Simulation summary

gaseous Mo(PF3)2⁺, sextet, cation of: bis(trifluorophosphine)molybdenum | ωB97M-V//ωB97X-D3(BJ) (remark: the doublet is spin-contaminated, so the true gap may differ much; a ground state's spin is unsure) | E_el(doublet) − E_el(sextet) 0.64 eV
ScAl [Pm-3m, no. 221], interstitial oxygen atom | PBEsol + defect scattering theory (remark: not checked against measurements) | residual resistivity per atomic percent in the dilute limit 10.7 μΩ cm per at.%
Σ15 (5-12)[11-2] symmetric tilt grain boundary in fcc Al | r2SCAN meta-GGA (remark: this method missed its lab check) | GB energy 0.623 J/m^2 | interfacial excess volume per unit area 0.48 Å
clean (111) surface of copper, reaction [C4H9S]* + AlMe3 → Me* + [C4H9S]AlMe2 (AlMe3 = trimethylaluminium) at a full inhibitor layer of butanethiol (bound by BuSH → C4H9S* + ½ H2; 6.1 per nm²), 1.48 nm² supercell, gas pressure 10 Pa | transition-state theory on optB88-vdW//r²SCAN+rVV10 (remark: not checked against measurements; a higher saddle may lie on the way; from a constrained structure, not a true saddle; with estimated vibrations) | Arrhenius parameter E_a for the rate constant from the adsorbed state at 250 °C 2.78 eV | log k (base 10, k in s⁻¹) for the surface reaction from the adsorbed state at 250 °C -15.4 | log10 of the probability of reaction per gas-surface collision at 250 °C -27.9
low-cristobalite SiO2 (101) facet terminated by single silanols at 4.9/nm², N atom (in C10H29N4Ta; bonded to 2 C and Ta) of reacted Ta(NtBu)(NMe2)3 (turned into C10H29N4Ta (with H2 from the slab, on O)), adsorbed at an areal density of 0.61/nm² | r²SCAN+rVV10 (remark: other products may be lower) | length of the N–C bond 1.45 Å | length of the N–Ta bond 2.00 Å | Δz above the uppermost heavy atom of the adsorbate-free surface 3.3 Å
an N vacancy near the interface of Si3N4 on Si(111), 1.2 Å into the amorphous Si3N4 from interface 2, at a site bonded to 3 Si | HSE06 hybrid DFT (remark: one site in one model; this method missed its lab check) | A_iso(29Si) of the atom with the highest spin population, q = 0 -769.9 MHz
a-InGaZnO4 at a low density of 5.24 g/cm³, Ga atom (bonded to 4 O; 2.68 Å from the defect) at an O vacancy holding two H (charge 0; as two H on metals; the missing O was bonded to 2 Ga and 1 Zn; nearest metals Zn at 1.7 Å, Ga at 2.0 Å, Ga at 2.7 Å, Zn at 2.8 Å and Zn at 3.5 Å) | r2SCAN meta-GGA (remark: not checked against measurements; a learned potential made the glass; includes a lasting rearrangement of the glass; with the core hole its sign may differ) | initial-state Ga 1s binding energy relative to the average for gallium in the defect-free film 0.54 eV | initial-state chemical shift of the Ga 1s XPS binding energy from the same atom's defect-free value 0.52 eV
GaCl3 on the hydroxylated (001) facet of anatase-phase TiO2 carrying 4.7 terminal OH groups per nm², coverage 0.78 × 10¹⁴ cm⁻², molecular state | r²SCAN+rVV10 (remark: not checked against measurements; the real surface's reconstruction is left out; counts from the monomer, though the vapour can be largely dimers) | E_ad (negative values indicate attraction to the surface) -1.75 eV
GaN, potassium dopant on a gallium site, total magnetic moment 0 μB for q = +2 and 1 μB for q = +1 | DD-r²SCAN (remark: the spin is unsure; may be a broken-symmetry spin state; such values missed their lab check) | 0 K emission peak width (FWHM) for capture of a CBM electron by the +2 charge state 0.36 eV
an adlayer of EtCp on Co/Si-terminated CoSi(100), 1.56 nm² cell | r²SCAN+rVV10//rev-vdW-DF2 (remark: not checked against measurements; lies above a mixture of thinner and denser layers in rev-vdW-DF2; the slab's lower magnetic state isn't used) | E_form per adsorbate (mean, 3.2 nm⁻², reference states CH4(g), H2(g)) 7.07 eV
cleavage of the Zr(OH)–O bond in gas-phase ZrO(OH) | PBE0-D3(BJ)//ωB97X-D3(BJ) (remark: not checked against measurements) | bond dissociation energy (BDE) at 0 K 7.73 eV
elementary step HCHO* + * → HCO* + H* on RuAl(100) with Al termination | harmonic transition-state theory on RPBE//rev-vdW-DF2 | log₁₀ of the forward rate constant k_f (s⁻¹) at 200 °C 4.9 | log₁₀ of the forward rate constant k_f (s⁻¹) at 300 °C 6.2 | log₁₀ of the forward rate constant k_f (s⁻¹) at 400 °C 7.2 | log10 of the reverse rate coefficient in s⁻¹ per surface site at 300 °C, for unit coverages of the reacting species 11.9 | log10 of the fraction of gas-phase collisions with the surface that lead to reaction at 300 °C 0.0
amorphous Al2O3 with 7.2 OH per 100 Å² of surface, reaction [C2H5O]* + MoCl5 → Cl* + [C2H5O]MoCl4 at a full inhibitor layer of ethanol (bound by EtOH + OH* → C2H5O* + H2O; 5.4 per nm²), 1.11 nm² supercell, gas pressure 10 Pa | transition-state theory on optB88-vdW//r²SCAN+rVV10 (remark: not checked against measurements; from a constrained structure, not a true saddle; in the adsorbed product the ligand only bridges to the surface; one patch of a glass that a learned potential made; the slab has a lower form; with estimated vibrations) | base-10 logarithm of the per-site net rate in s⁻¹ at 250 °C, assuming no competing reactions 2.7 | base-10 logarithm of the per-site net rate in s⁻¹ at 400 °C, assuming no competing reactions 1.6 | base-10 logarithm of the per-site net rate in s⁻¹ at 550 °C, assuming no competing reactions 0.9
vacant Ir site at the Si-terminated (011) facet of IrSi (structure type MnP), without reconstruction, thermodynamically most stable termination | r²SCAN + transition-state theory with r²SCAN vibrations (remark: this method missed its lab check on pure metals' adatoms; the perfect crystal would probably distort at 0 K; a lower path may exist; the crystal distorts easily, so it may depend on the cell) | log10 of the surface-defect hopping diffusivity in cm²/s at 300 °C, transverse to [100] -24.4
wurtzite AlN with 33.3% Lu on the cation sublattice, unstressed, disorder represented by a single Al32Lu16N48 quasirandom cell | r2SCAN meta-GGA (remark: the same calculation in r2SCAN+rVV10 missed its lab check) | kt2 (electromechanical coupling) 15.0 %
amorphous In-Ga-Zn oxide (In:Ga:Zn = 4:1:1), H atom (of a hydroxyl; nearest O at 0.978 and 1.87 Å; its O has In at 2.12 Å (which has 6 O), In at 2.12 Å (5 O), In at 2.38 Å (6 O)) at interstitial H (charge +1; as a hydroxyl; nearest metals In at 2.3 Å, In at 2.6 Å, Zn at 2.6 Å, In at 2.6 Å and In at 2.8 Å) | r2SCAN meta-GGA (remark: such values missed their lab check, which had only other elements; a learned potential made the glass) | C_Q(²H) 0.255 MHz | η (EFG) 0.07